At the r2SCAN+rVV10 level, an N atom (in C6H18HfN3; bonded to 2 C and Hf; one of 2 alike) of the adsorbed product of the step Hf(NMe2)4 → Hf(NMe2)3* + NMe2* on Ru(0001)-p(2×2)-O (θ = 1/4, hcp sites) (adsorbed at an areal density of 0.99/nm²) (remark: the product may have lower forms) shows a bond length N-C of 1.45 Å, a bond length N-Hf of 2.06 Å and a height above the adsorbate-free surface's top heavy atom of 3.0 Å.
At the r2SCAN+rVV10 level, an N atom (in C2H6N; bonded to 2 C, and to Si of the surface) of reacted SiH(NMe2)3 (split into C4H13N2Si (on O) and C2H6N (on Si)) on dried a-SiO2 slab with a free OH coverage of 1.4 nm⁻² and strained Si exposed at the surface (adsorbed at an areal density of 0.69/nm²) (remark: one small patch, and a learned potential made the glass; the surface is metastable, as it has a lower form; other products may be lower) shows a bond length N-C of 1.45 Å, a bond length N-Si (to the surface) of 1.69 Å and a height above the adsorbate-free surface's top heavy atom of 0.0 Å.
At the r2SCAN+rVV10 level, an N atom (bonded to C and N, and to Hf of the surface) of intact adsorbed 1,2,4-triazole on amorphous HfO2 with a surface OH density of 6.7 nm⁻² (adsorbed at an areal density of 0.84/nm²) (remark: one small patch, and a learned potential made the glass) shows a bond length N-C of 1.33 Å, a bond length N-N of 1.35 Å, a bond length N-Hf (to the surface) of 2.46 Å and a height above the adsorbate-free surface's top heavy atom of -1.5 Å.
At the r2SCAN+rVV10 level, an N atom (in C2H6N; bonded to 2 C, and to 2 Zr of the surface) of the adsorbed product of the step SiMe3(NMe2) → SiMe3* + NMe2* on bare monoclinic ZrO2(-111) (coverage 0.75 per nm²) (remark: the product may have lower forms) shows a bond length N-C of 1.47 Å, a shortest bond length N-Zr (to the surface) of 2.28 Å, a longest bond length N-Zr (to the surface) of 2.57 Å and a height above the adsorbate-free surface's top heavy atom of 0.7 Å.
At the r2SCAN+rVV10 level, an N atom (bonded to 2 C and Ta, and to Ga of the surface) of intact adsorbed Ta(NMe2)5 on amorphous InGaZnO4 with a surface OH density of 6.9 nm⁻² (adsorbed at an areal density of 0.86/nm²) (remark: one small patch, and a learned potential made the glass; the surface is metastable, as it has a lower form; at best metastable, as a reacted form is lower) shows a bond length N-C of 1.47 Å, a bond length N-Ta of 2.35 Å, a bond length N-Ga (to the surface) of 2.05 Å and a height above the adsorbate-free surface's top heavy atom of 1.4 Å.
According to r2SCAN+rVV10, an N atom (in C2H6NSi; bonded to 2 C and Si) of reacted SiH3(NMe2) (split into C2H6NSi (on Rh) and 3 × H (on Rh)) on adsorbate-free Rh(111) (adsorbed at an areal density of 1.01/nm²) (remark: other products may be lower) has a bond length N-C of 1.45 Å, a bond length N-Si of 1.69 Å and a height above the adsorbate-free surface's top heavy atom of 3.4 Å.
At the r2SCAN+rVV10 level, an N atom (in C6H18HfN3; bonded to 2 C and Hf; one of 3 alike) of the adsorbed product of the step O-H* + Hf(NMe2)4 → O-Hf(NMe2)3* + HNMe2 on (111) surface of TiN with a full oxygen overlayer where the next nitrogen layer would lie and hydrogen on every third oxygen atom (adsorbed at an areal density of 1.08/nm²) (remark: an idealized termination; the product may have lower forms) shows a bond length N-C of 1.45 Å, a bond length N-Hf of 2.02 Å and a height above the adsorbate-free surface's top heavy atom of 2.9 Å.
According to r2SCAN+rVV10, an N atom (in C4H12N2Ti; bonded to 2 C and Ti) of the adsorbed product of the step O-H* + O-Ti(NMe2)3* → (O)2Ti(NMe2)2* + HNMe2 (earlier: Ti(NMe2)4 binds at O-H and loses NMe2 as HNMe2) on hydroxylated (001) surface of anatase TiO2 with 4.7 terminal OH groups per nm² (adsorbed at an areal density of 0.78/nm²) (remark: the real surface's full reconstruction is left out; the product may have lower forms) has a bond length N-C of 1.45 Å, a bond length N-Ti of 1.92 Å and a height above the adsorbate-free surface's top heavy atom of 2.1 Å.
At the r2SCAN+rVV10 level, an N atom (in C4H14N3Ti; bonded to 2 C and Ti; accepting an H bond from N; one of 2 alike) of the adsorbed product of the step N-Ti(NMe2)3* + NH3 → N-Ti(NH2)(NMe2)2* + HNMe2 (earlier: Ti(NMe2)4 binds at N-H and loses NMe2 as HNMe2) on β-Si3N4(0001) termination carrying 6.0 NH2 + 6.0 NH per nm² (adsorbed at an areal density of 0.67/nm²) (remark: the product may have lower forms) shows a bond length N-C of 1.45 Å, a bond length N-Ti of 1.92 Å, a hydrogen-bond length from H to its acceptor (accepted from N) of 2.37 Å and a height above the adsorbate-free surface's top heavy atom of 2.5 Å.
According to r2SCAN+rVV10, an N atom (in C6H18HfN3; bonded to 2 C and Hf) of the adsorbed product of the step Hf(NMe2)4 → Hf(NMe2)3* + NMe2* on adsorbate-free Mo(110) (adsorbed at an areal density of 0.89/nm²) (remark: the product may have lower forms) has a bond length N-C of 1.45 Å, a bond length N-Hf of 2.05 Å and a height above the adsorbate-free surface's top heavy atom of 4.1 Å.
At the r2SCAN+rVV10 level, an N atom (bonded to 2 C and Si) of intact adsorbed SiH2(NMe2)2 on amorphous Al2O3 with a surface OH density of 7.2 nm⁻² (adsorbed at an areal density of 0.90/nm²) (remark: one small patch, and a learned potential made the glass; the surface is metastable, as it has a lower form) shows a bond length N-C of 1.45 Å, a bond length N-Si of 1.71 Å and a height above the adsorbate-free surface's top heavy atom of 2.0 Å.
According to PBEsol at r2SCAN's lattice, Ti on Si's site next to interstitial N in 4H-SiC [P63mc] (4H polytype, charge -1, Cs symmetry) has a bond length N-C (at the defect) of 1.377 Å.